| formula | method | remark | result |
|---|---|---|---|
| a-Se-Ge-S-As (11 at.% Ge, 9 at.% S and 6 at.% As, balance Se) | r²SCAN+rVV10 | a learned potential made the glass | density 4.035 g/cm³; Young's modulus 12.5 GPa; mean coordination 2.28; mean bond length 2.355 Å; formation energy -0.0322 eV/atom |
| amorphous Si71Y29 oxynitride with 50% N | r²SCAN+rVV10 | a learned potential made the glass | density 3.656 g/cm³; Young's modulus 147 GPa; mean coordination of the cations 4.72; mean bond length 1.962 Å; formation energy -2.25 eV/atom |
| amorphous Ti35Si33Nb32 oxide | r²SCAN+rVV10 | a learned potential made the glass | density 3.341 g/cm³; Young's modulus 68.6 GPa; mean coordination of the cations 4.84; mean bond length 1.824 Å; formation energy -3.01 eV/atom |
| a-Zn-Ge-W-Si-O (cation ratio Zn:Ge:W:Si = 50:29:16:5) | r²SCAN+rVV10 | a learned potential made the glass | density 5.173 g/cm³; Young's modulus 60.9 GPa; mean coordination of the cations 4.40; mean bond length 1.878 Å; formation energy -1.88 eV/atom |
| a-La$_{25.8}$Si$_{13.9}$O$_{48.3}$N$_{12.1}$ | a learned potential | - | density 5.307 g/cm³; number density 65.09 atoms/nm³; mean coordination of the cations 5.934 |
| a-Si$_{28.7}$B$_{4.4}$Al$_{3.7}$O$_{50.6}$N$_{12.6}$ | r²SCAN+rVV10 | a learned potential made the glass | density 2.370 g/cm³; Young's modulus 88.6 GPa; mean coordination of the cations 3.85; mean bond length 1.638 Å; formation energy -2.48 eV/atom |
| amorphous B40Mo38W12Ti10 | r2SCAN | a learned potential made the glass | density 9.326 g/cm³; mean coordination 11.4; mean bond length 2.575 Å; formation energy -0.151 eV/atom |
| amorphous Si56Al38Ca6 oxide | r²SCAN+rVV10 | a learned potential made the glass | density 2.443 g/cm³; Young's modulus 78.0 GPa; mean coordination of the cations 4.24; mean bond length 1.757 Å; formation energy -3.06 eV/atom |
| a-Zr-Nb-La-O (cation ratio Zr:Nb:La = 57:34:9) | r²SCAN+rVV10 | a learned potential made the glass | density 5.439 g/cm³; Young's modulus 124 GPa; mean coordination of the cations 6.62; mean bond length 2.145 Å; formation energy -3.39 eV/atom |
| a-Se-Te-Ge-Ag (27 at.% Te, 26 at.% Ge and 10 at.% Ag, balance Se) | r²SCAN+rVV10 | a learned potential made the glass | density 5.313 g/cm³; Young's modulus 25.4 GPa; mean coordination 3.07; mean bond length 2.583 Å; formation energy -0.0726 eV/atom |
| Co-Fe-Ta-Ga amorphous alloy (36 at.% Fe, 20 at.% Ta and 8 at.% Ga, balance Co) | r2SCAN | a learned potential made the glass | density 10.68 g/cm³; mean coordination 12.5; mean bond length 2.646 Å; formation energy 0.0408 eV/atom |
| a-Si$_{26.2}$Al$_{11.2}$B$_{4.2}$O$_{24.6}$N$_{33.9}$ | r²SCAN+rVV10 | a learned potential made the glass | density 2.884 g/cm³; Young's modulus 190 GPa; mean coordination of the cations 3.99; mean bond length 1.727 Å; formation energy -1.84 eV/atom |
| Co-B amorphous alloy (22 at.% B, balance Co) | r2SCAN | a learned potential made the glass | density 8.320 g/cm³; mean coordination 12.2; mean bond length 2.394 Å; formation energy 0.0293 eV/atom |
| a-Si-B-P-O (cation ratio Si:B:P = 50:38:12) | r²SCAN+rVV10 | a learned potential made the glass | density 2.147 g/cm³; Young's modulus 48.5 GPa; mean coordination of the cations 3.67; mean bond length 1.528 Å; formation energy -2.72 eV/atom |
| a-Pb-Bi-Te-O (cation ratio Pb:Bi:Te = 50:25:25) | r²SCAN+rVV10 | a learned potential made the glass | density 7.483 g/cm³; Young's modulus 28.3 GPa; mean coordination of the cations 4.31; mean bond length 2.251 Å; formation energy -1.21 eV/atom |
| amorphous B37Si32Y31 oxide | r²SCAN+rVV10 | a learned potential made the glass | density 3.336 g/cm³; Young's modulus 73.6 GPa; mean coordination of the cations 4.50; mean bond length 1.884 Å; formation energy -3.11 eV/atom |
| amorphous Zr50Ti29Bi21 oxide | r²SCAN+rVV10 | a learned potential made the glass | density 5.943 g/cm³; Young's modulus 116 GPa; mean coordination of the cations 6.10; mean bond length 2.127 Å; formation energy -3.13 eV/atom |
| a-Te-S-As (33 at.% S and 5 at.% As, balance Te) | r²SCAN+rVV10 | a learned potential made the glass | density 4.821 g/cm³; Young's modulus 17.8 GPa; mean coordination 2.17; mean bond length 2.586 Å; formation energy 0.115 eV/atom |
| amorphous Si95Ti5 oxide | r²SCAN+rVV10 | a learned potential made the glass | density 2.240 g/cm³; Young's modulus 67.0 GPa; mean coordination of the cations 4.03; mean bond length 1.632 Å; formation energy -2.99 eV/atom |
| a-Se-Sb-Ge-Te (28 at.% Sb, 20 at.% Ge and 5 at.% Te, balance Se) | r²SCAN+rVV10 | a learned potential made the glass | density 5.117 g/cm³; Young's modulus 22.7 GPa; mean coordination 2.74; mean bond length 2.600 Å; formation energy -0.120 eV/atom |
| Mo-B-W amorphous alloy (40 at.% B and 5 at.% W, balance Mo) | r2SCAN | a learned potential made the glass | density 9.212 g/cm³; mean coordination 11.4; mean bond length 2.568 Å; formation energy -0.0811 eV/atom |
| a-S-As-Si (27 at.% As and 20 at.% Si, balance S) | a learned potential | - | density 2.373 g/cm³; number density 33.36 atoms/nm³; mean coordination 2.681 |
| a-B-Mo-W-Si (38 at.% Mo, 12 at.% W and 10 at.% Si, balance B) | r2SCAN | a learned potential made the glass | density 9.328 g/cm³; mean coordination 10.7; mean bond length 2.532 Å; formation energy -0.0653 eV/atom |
| a-Sb-Te-P-As (35 at.% Te, 15 at.% P and 10 at.% As, balance Sb) | r²SCAN+rVV10 | a learned potential made the glass | density 5.538 g/cm³; Young's modulus 25.5 GPa; mean coordination 2.81; mean bond length 2.746 Å; formation energy 0.0713 eV/atom |